DFT results

* monoclinic O2Zr, manganese-for-zirconium substitution, charge +2, spin 1/2, about C1 symmetry, nucleus: O with 1 Mn at 1.87 Å and 2 Zr at 2.10 Å, 1.87 Å from the atom with the most spin: DD-PBE0 on HSE06 geometries (remark: the ground state is unsure; may be spin-contaminated) isotropic hyperfine parameter a for ¹⁷O 1.88 MHz, ¹⁷O dipolar hyperfine coupling T (A∥ = a_iso + 2T) 13.2 MHz, C_Q(¹⁷O) -4.33 MHz, Voronoi spin population of the atom -0.022 electrons
* bare TiN(100), surface N atom (bonded to 5 Ti, and to Ti of the adsorbate; level with the adsorbate-free surface's top heavy atom) beside the adsorbed product of the step TiCl3* → TiCl2* + Cl* (earlier: TiCl4 dissociates at its bond to Cl), coverage 0.86 per nm²: RPBE ΔSCF on r2SCAN+rVV10 geometries (remark: its lab check passed, but had no case like this; the product may have lower forms) N 1s core-level binding energy relative to E_F (calibrated against one experimental peak) 397.39 eV, N 1s CLS relative to the substrate component 0.17 eV
* HfO2 in Pca21, La on Hf's site next to Mg on Hf's site, in its lowest form at each charge: DD-r2SCAN (remark: its two charges lie on unlike sites or axes; not checked against measurements) (-/0) level relative to the valence band maximum 1.37 eV, dε(0/-1)/dP, referenced to the VBM -8 meV/GPa, d[E_C − ε(0/-1)]/dP 19 meV/GPa
* AlCTa2 in #194, bound B–vacancy pair, with the vacancy on the Ta site,, B coordinated by 2 Al and 4 Ta, one Al atom displaced from its own site onto the Ta sublattice: r2SCAN (remark: rough, from a coarse k-mesh) defect relaxation volume -7.9 Å³
* interstitial H in amorphous In-Ga-Mg-O with an In:Ga:Mg atomic ratio of 1:1:1, N = 154 atoms, sample 5, E_F − E_CBM = 0, with respect to ½H2: HISS (remark: a learned potential made the glass; the activation energy is too high, to judge by measurements on In-Ga-Zn oxides) E_form,min + E_mig (long-range), charge +1 1.13 eV
* reaction AlCpCl* → Al(Cp)* + Cl* on Al/Cu-terminated θ-CuAl2(101): harmonic transition-state theory on RPBE//rev-vdW-DF2 decadic logarithm of the forward rate coefficient in s⁻¹ at 200 °C 12.6, decadic logarithm of the forward rate coefficient in s⁻¹ at 300 °C 12.6, decadic logarithm of the forward rate coefficient in s⁻¹ at 400 °C 12.5, log10 of the reverse rate coefficient in s⁻¹ per surface site at 300 °C, for unit coverages of the reacting species 10.8
* inward diffusion of N at the stepped Ru(10-15) surface, the most weakly bound atom of an adsorbed layer of 9.9 N atoms/nm² (10 per cell), with the others left on the surface, from its most stable site up to 2.15 Å deep to that 2.15 to 4.3 Å deep: RPBE + harmonic transition-state theory on rescaled rev-vdW-DF2 geometries and vibrations (remark: not checked against measurements) base-10 logarithm of the rate constant in s⁻¹ at 200 °C -6.5, base-10 logarithm of the rate constant in s⁻¹ at 300 °C -3.1, base-10 logarithm of the rate constant in s⁻¹ at 400 °C -0.7
* *CH3C(CH3)NH → *CH3C(CH3)N + *H on Ni2Al3(10-11) (Al-terminated): harmonic transition-state theory on optB88-vdW//rev-vdW-DF2 (remark: the same calculation in rev-vdW-DF2 missed its lab check on barriers; the surface itself rearranges) decadic logarithm of the forward rate coefficient in s⁻¹ at 200 °C -1.2, decadic logarithm of the forward rate coefficient in s⁻¹ at 300 °C 1.4, decadic logarithm of the forward rate coefficient in s⁻¹ at 400 °C 3.2, log10 of the reverse rate coefficient in s⁻¹ per surface site at 300 °C, for unit coverages of the reacting species -1.7, log10 of the probability of reaction per surface impingement from the gas at 300 °C 0.0
* individual bismuth atom adsorbed on Si(111) whose outermost atoms are each terminated by one chlorine atom: r2SCAN+rVV10 (remark: the adatom is metastable, as it's lower once it enters or rearranges the surface) nearest Cl neighbor distance at the minimum-energy binding site 3.87 Å, adatom height at the lowest-energy site, relative to the outermost atom of the clean surface 3.19 Å, Bader charge q in the most favorable site 0.06 e, absolute Hirshfeld spin moment of the adatom at its most stable site 2.84 Bohr magnetons
* gaseous La(NCO)3, name: tris(isocyanato)lanthanum: ωB97M-V without VV10//ωB97X-D3(BJ) (remark: not checked against measurements) static isotropic electronic polarizability α_iso 16.5 Å³
* chlorine-passivated Si0.5Ge0.5(100)-2×1 surface with a single Cl bonded to every dimer atom, etch step H(g) → H (on the site's neighbour Si), with the surface's Si-Si parted (the first reaction of H• near the Ge-Si back bond of (*Ge)(*Si)(*SiCl)GeCl), near the site: one Si that starts bonded to Si at 2.35, Si at 2.37, Si at 2.38 and Ge at 2.41 Å, 1.22 nm² cell: r2SCAN+rVV10 (remark: one random arrangement of the alloy) bond length d_Si–H in the product for the bond formed in the reaction 1.50 Å
* Si–N bond-breaking reaction between OH⁻ and a cluster mimicking silicon nitride (SiF3-NHSiH3) under aqueous conditions, no added explicit water, 1 mol L⁻¹ etchant, associative reaction path: PBE0-D3(BJ)/SMD//B3LYP-D4 (remark: this method missed its lab check; with so few waters the separated reactants lie too high, so the etchant seems too reactive) ΔG(separated reactants → reactant complex) at 25 °C -49.9 kJ/mol, ΔG_TS1 referenced to the separate reactants (Si–O bond making and H transfer, T = 25 °C) 7.0 kJ/mol, free energy ΔG of the reaction intermediate referenced to infinitely separated reactants (adduct, 25 °C) -127.7 kJ/mol, G_rel of transition state 2 (H transfer and Si–N bond rupture, 25 °C, zero at the isolated reactants) -20.7 kJ/mol, Gibbs energy ΔG of the post-reactive complex relative to the reactants at infinite separation (25 °C) -103.7 kJ/mol
* third transition state in the aqueous cleavage of the Si-Si bond of Si(SiH3)F2-SiH3 (a cluster model of silicon) by water, 6 further explicit waters, in pure water, associative path; at this point: 2 H transfers: B3LYP-D4/C-PCM distance between the central Si and the leaving Si 4.167 Å, absolute value of the imaginary frequency 575 1/cm
* amorphous Ga-Zn-O with Ga:Zn = 2:1, O atom (neighbours Ga at 1.87 Å (which has 4 O), Ga at 1.93 Å (5 O), Zn at 1.94 Å (4 O); 2.36 Å from the defect) at interstitial H (charge -1; as H on metal; nearest metals Ga at 1.5 Å, Zn at 2.2 Å, Ga at 2.7 Å, Ga at 3.2 Å and Zn at 3.7 Å): LAK on r2SCAN geometries (remark: such values missed their lab check; a learned potential made the glass; usually not the lowest form at this charge) C_Q (e²qQ/h) of ¹⁷O 3.17 MHz, EFG asymmetry parameter η 0.37
* the aqueous cleavage of the In-O bond of In(OH)2(H2O)-OZn(OH)(H2O)2 (a cluster model of an oxide of In, Ga, Zn or Sn, such as IGZO or ITO) by HF2⁻, 3 further explicit waters, etchant at 1 mol/L, an alternative to the lowest path found, a path on which the metal first binds the new group: LC-ωPBE-D3(BJ)/SMD//B3LYP-D4 (remark: this method missed its lab check; the metal has fewer neighbors than in many solids, so may react far more easily than its film; the metal may hold too few waters; ωB97M-V's barriers on metals are below measured ones; forms with a further bridge, which can be much lower, were left out) Δ‡G at 25 °C (greatest increase from the reactants or any preceding local minimum) 29.1 kJ/mol
* reactant adduct in the vapor-phase protolysis step Hf(CH3O)I3 + CH3OH → Hf(CH3O)2I2 + HI, spin multiplicity 1: PW6B95-D3(BJ)//ωB97X-D3(BJ) (remark: not checked against measurements) H − H(separated reactants) at 298 K -80.7 kJ/mol
* bare a-Al2O3 surface, C atom (in C2H6Ga; bonded to 3 H and Ga; one of 2 alike) of reacted GaMe3 (split into C2H6Ga (on O) and CH3 (on Al)), surface concentration Γ = 0.90 nm⁻²: r2SCAN ΔSCF on r2SCAN+rVV10 geometries (remark: not checked against measurements; one small patch, and a learned potential made the glass; other products may be lower) ΔBE(C 1s) vs. C bonded to 3 H and Ga in GaMe3(g) -0.37 eV, C 1s initial-state shift with respect to C bound to 3 H and Ga in the gas-phase GaMe3 molecule 0.58 eV, screening (final-state) component of the C 1s XPS shift relative to C bonded to 3 H and Ga in free Ga(CH3)3 molecules -0.95 eV
* wurtzite GaN in P63mc, Si on Ga's site next to a vacancy of Ga, charge -1, C1 symmetry, further mode above the host's phonon bands: the 2nd highest of 2 calculated, largest on an N with 3 Ga as neighbours: r2SCAN (remark: the defect has a further local mode, which wasn't calculated) harmonic vibrational wavenumber 774 1/cm
* cleavage of Si2Cl6* into SiCl2SiCl3* + Cl* on a Mo3Si(110) slab terminated by Si and pre-covered by 3.0 CO per nm², surface cell area 1.35 nm²: r2SCAN+rVV10//rev-vdW-DF2 (remark: the same calculation in rev-vdW-DF2 missed its lab check on clean surfaces' barriers; DFT didn't follow the whole path) activation energy from the adsorbed reactant 0.10 eV
* IrSi in Pnma, Nb on Si's site, rich limits set by the pure elements or spontaneous vacancies, ignoring other compounds: RPBE on r2SCAN geometries (remark: not checked against measurements) defect formation energy of dissolved Nb, Ir-rich chemical potentials, bulk Nb reference 0.00 eV, defect formation energy of dissolved Nb, Si-rich chemical potentials, bulk Nb reference 1.33 eV
* bulk solid Pt2(CO)2Cl4, molecular crystal, space group P42/m, Z = 2 in the primitive cell: rev-vdW-DF2 mean Pt–Cl bond distance 2.343 Å, mean Pt–C bond distance 1.827 Å, intermolecular d_min(O···C) 3.21 Å, shortest intermolecular Cl···Cl distance 3.65 Å, intermolecular d_min(Cl···C) 3.68 Å, shortest intermolecular Pt···Pt distance 3.69 Å
* Ga-site vacancy close to the HfO2/GaN(0001) interface, 6.1 Å deep in GaN from interface 1, the Ga-polar (0001) face of GaN in contact with HfO2, 4-fold N coordinated: HSE06 (remark: one site in one model; the defect moves or rebonds away from this site; this method missed its lab check) Hubbard U of the defect level, U_eff, with q = +3 as the middle charge state 0.82 eV
* amorphous 1:4:1 indium-gallium-zinc oxide, Ga atom (bonded to 4 O; 3.83 Å from the defect) at interstitial H (charge -1; as a hydroxyl; nearest metals Ga at 2.3 Å, Ga at 2.5 Å, Ga at 2.5 Å, Ga at 2.9 Å and In at 3.3 Å): r2SCAN (remark: not checked against measurements; a learned potential made the glass; metals trap two of the electrons, and in HSE06 such forms are almost never as stable as charge +1; includes a lasting rearrangement of the glass; without the cell's charged background, about 0.2 eV higher per unit of positive charge; with the core hole its sign may differ) Ga 1s XPS binding energy shift (initial-state approximation) referenced to the mean of all Ga sites in the defect-free film -0.40 eV, Ga 1s binding energy shift in the initial-state approximation, relative to the same atom without the defect 0.05 eV
* protolysis reaction ScBr3(g) + (CH3)2NNH2(g) → Sc(CH3N(CH3)NH)Br2(g) + HBr(g): PBE0-D3(BJ)//ωB97X-D3(BJ) (remark: the same calculation in ωB97M-V missed its lab check on transition metals' reaction enthalpies) H(products) − H(reactants) at 298 K 10.9 kJ/mol
* amorphous In-Ga-O with In:Ga = 3:1, O atom (bonded to 4 In; 3.53 Å from the defect) at an O vacancy (charge +2; the missing O was bonded to 2 In and 1 Ga; nearest metals Ga at 2.3 Å, In at 2.5 Å, In at 2.5 Å, Ga at 2.6 Å and In at 2.9 Å): r2SCAN (remark: not checked against measurements; a learned potential made the glass; without the cell's charged background, about 0.2 eV higher per unit of positive charge; with the core hole its sign may differ) O 1s XPS binding energy shift (initial-state approximation) referenced to the mean of all O sites in the defect-free film -0.20 eV, O 1s binding energy shift in the initial-state approximation, relative to the same atom without the defect -0.09 eV
* 4H-CSi in #186, nitrogen–sulfur complex (N_i–S_C), hexagonal C site, spin moment 0 μB in charge state +1 and 1 μB in charge state 0, metastable in charge state 0: HSE06 (remark: one charge is never the lowest (negative U)) mass-weighted displacement ΔQ between charge states +1 and 0 1.22 amu^½ Å, maximum atomic displacement between charge states +1 and 0 0.19 Å
* amorphous 2:1:2 indium-gallium-zinc oxide, O atom (neighbours Ga at 1.86 Å (which has 5 O), Zn at 2.01 Å (4 O), In at 2.08 Å (5 O)), quenched sample no. 5, free of defects: r2SCAN (remark: not checked against measurements; a learned potential made the glass) O 1s XPS binding energy shift (initial-state approximation) referenced to the mean of all O sites in the defect-free film -0.25 eV
* Ta at the Σ13 (510)[001] symmetric tilt grain boundary in fcc Cu, one solute atom per 0.98 nm²: r2SCAN (remark: not checked against measurements) energy change on moving the solute from a substitutional site in bulk Cu to the free-surface site where cleavage leaves it 0.64 eV
* hydroxyl-terminated wurtzite ZnO(0001) with bridging OH at a surface density of 5.6 nm⁻², O atom (bonded to H and C, and to Zn of the surface; donating an H bond to O) of intact adsorbed iPrOH, surface concentration Γ = 0.92 nm⁻²: r2SCAN ΔSCF on r2SCAN+rVV10 geometries (remark: not checked against measurements; the slab has an unscreened polarization field; at best metastable, as a reacted form is lower; a bond of the surface opens) ΔBE of O 1s with respect to O bonded to H and C in isolated gas-phase iPrOH -3.19 eV, initial-state part of the O 1s shift (relative to O bonded to H and C in gaseous iPrOH) -0.99 eV, final-state (screening) part of the O 1s shift (relative to O bonded to H and C in gaseous iPrOH) -2.20 eV
* Co2Si in #62, random distribution of cobalt vacancies, defect concentration 18% on the Co sublattice, 12.0 per 100 sites overall, FM starting configuration: PBEsol (remark: a cell changed shape, which a film might not allow) shortest Si–Si distance 2.55 Å, minimum Si–Co nearest-neighbor distance 2.16 Å, shortest Co–Co distance 2.33 Å
* GaPtSc in #62: r2SCAN (remark: not checked against measurements) specific Sharvin conductance, (001) plane 0.389 ×10¹⁵ S/m², specific Sharvin conductance, (100) plane 0.647 ×10¹⁵ S/m², specific Sharvin conductance, (010) plane 0.534 ×10¹⁵ S/m², specific Sharvin conductance, (110) plane 0.613 ×10¹⁵ S/m², specific Sharvin conductance, (101) plane 0.594 ×10¹⁵ S/m², specific Sharvin conductance, (011) plane 0.508 ×10¹⁵ S/m²
* (0001)-oriented β-Si3N4 capped with F and NH at respective areal densities of 6.0 and 6.0 per nm², etch step (*N)2(*NH)SiF + HF(g) + HF(g) → (*N)(*NH)SiF2 + *NH + HF(g) (HF breaking the Si-N back bond (to *N), with a second HF as the proton's relay), 1.50 nm² surface cell: transition-state theory on HSE06-D3(BJ)//r2SCAN+rVV10 (remark: r2SCAN+rVV10 missed its lab check on barriers; the saddle may be that of another motion) log₁₀ of the surface reaction rate constant k (s⁻¹) from the adsorbed state at 25 °C -5.9, log₁₀ of the surface reaction rate constant k (s⁻¹) from the adsorbed state at 250 °C 1.5, log₁₀ of the surface reaction rate constant k (s⁻¹) from the adsorbed state at 600 °C 5.4